Relaxed structures from a DFT study of the reaction AlCl3(g) → AlCl2* + Cl* (dissociative adsorption; AlCl2 goes to the N rest atom and Cl to the In adatom) at an adatom and the nearest rest atom (bare In and bare N) on clean InN(000-1)-2×2 with In adatoms

They can include metastable forms and reference structures, such as a clean host or a free molecule. Learned potentials proposed many of the starting structures, and made any amorphous part.

A slab (AlCl3H18In51N51), relaxed in r2SCAN+rVV10 with the first 45 atoms held:
124
Lattice="12.2549 0 0 -6.1275 10.6131 0 0 0 27.5" pbc="T T F"
H 3.659 0.852 6
H 9.687 2.743 6
H -1.092 3.481 6
H -2.468 4.389 6
H 3.56 6.281 6
H 5.036 7.019 6
H 3.659 7.927 6
H -2.567 9.818 6
H -1.092 10.556 6
N 4.085 0 6.337
N -2.042 3.538 6.337
N 4.085 7.075 6.337
H 10.213 0 6.707
H 1.021 1.769 6.707
H 7.149 1.769 6.707
H 4.085 3.538 6.707
H 1.021 5.307 6.707
H 7.149 5.307 6.707
H -2.043 7.075 6.707
H -5.106 8.844 6.707
H 1.021 8.844 6.707
In 4.085 0 8.457
In 10.213 0 8.457
In 1.021 1.769 8.457
In 7.149 1.769 8.457
In -2.042 3.538 8.457
In 4.085 3.538 8.457
In 1.021 5.307 8.457
In 7.149 5.307 8.457
In -2.043 7.075 8.457
In 4.085 7.075 8.457
In -5.106 8.844 8.457
In 1.021 8.844 8.457
N 2.042 0 9.145
N 8.17 0 9.145
N -1.021 1.769 9.145
N 5.106 1.769 9.145
N 2.042 3.538 9.145
N 8.17 3.538 9.145
N -1.021 5.307 9.145
N 5.106 5.307 9.145
N -4.085 7.075 9.145
N 2.042 7.075 9.145
N -1.021 8.844 9.145
N 5.106 8.844 9.145
In 8.174 0.007 11.301
In 5.103 1.765 11.294
In 11.209 1.771 11.304
In 8.178 3.529 11.316
In 2.052 3.555 11.29
In -1.023 5.301 11.294
In 5.094 5.309 11.316
In -4.081 7.082 11.301
In 2.05 7.066 11.315
In -1.033 8.847 11.316
In 5.104 8.841 11.294
In -4.071 10.593 11.304
N 1.02 1.766 11.904
N 4.089 0.013 12.037
N 7.132 1.769 12.016
N -2.033 3.548 12.037
N 4.09 3.523 12.028
N 1.006 5.304 12.028
N 7.147 5.304 11.954
N -2.034 7.061 12.015
N 4.092 7.088 12.025
N 1.02 8.842 11.954
N 7.133 8.847 12.028
N 4.095 10.601 12.027
In 1.021 1.768 14.018
In 7.148 5.306 14.098
In 1.021 8.844 14.097
In 4.116 0.04 14.202
In 7.112 1.768 14.182
In 4.117 3.496 14.194
In -2.023 3.585 14.202
In 0.97 5.313 14.194
In -2.025 7.043 14.182
In 4.103 7.106 14.191
In 7.097 8.837 14.193
In 4.104 10.565 14.194
N 2.023 0.03 14.772
N 8.171 0 14.774
N -0.986 1.767 14.772
N 2.024 3.506 14.77
N 8.17 3.536 14.776
N 5.105 5.304 14.776
N -4.086 7.076 14.774
N 2.041 7.073 14.776
N -1.022 8.843 14.776
N 5.117 1.769 15.105
N -1.026 5.316 15.105
N 5.101 8.836 15.105
In 2.001 0.068 16.876
In -0.943 1.767 16.876
In 2.002 3.469 16.874
In 8.121 3.64 16.923
In 5.219 5.293 16.923
In 8.103 6.982 16.921
In 1.975 7.167 16.923
In -0.908 8.853 16.923
In 1.995 10.509 16.921
In 5.129 1.767 17.405
In -1.034 5.325 17.405
In 5.094 8.823 17.406
N 10.158 0.13 17.744
N 10.158 3.406 17.743
N 3.997 3.649 17.744
N 1.161 5.286 17.744
N 7.149 5.307 17.676
N 1.021 8.844 17.676
N -4.966 8.862 17.744
N -2.13 10.499 17.742
N 1.021 1.769 17.836
N 7.343 1.767 17.809
N 3.987 6.906 17.809
N -2.141 7.243 17.81
In 9.262 1.768 18.946
In 3.027 5.243 18.946
In -3.1 8.906 18.946
Al 1.021 1.769 19.649
Cl 2 0.076 20.725
Cl -0.934 1.769 20.726
Cl 1.998 3.463 20.726
